Simulation summary

SnGe (P63/mmc, No. 194) / r2SCAN+D3(BJ) / volume 28.4 Å³ per atom
KPtF6 (R-3m, No. 166) / SevenNet-l3i5 (machine-learned potential) / volume 15.7 Å³ per atom